{"formula": "reaction Rh(acac)(cod)* → Rh(cod)* + acac* on Rh(111) precovered with 7.6 O per nm²", "case": "1.57 nm² cell, acac: acetylacetonate, cod: 1,5-cyclooctadiene", "xc": "rev-vdW-DF2", "remark": "the layer has a lower arrangement that the search missed; the layer rearranges into a higher form than its reference, and a lower one may exist; the search may have missed a lower arrangement of the layer", "Rh-O bond length in the transition state (breaking bond) [Å]": 2.29, "transition-state imaginary-mode wavenumber with immobile slab atoms, sign dropped [1/cm]": 52, "net atomic Bader charges summed over the adsorbate in the transition state [e]": 0.30, "zero-point energy correction to the forward activation energy [eV]": -0.04}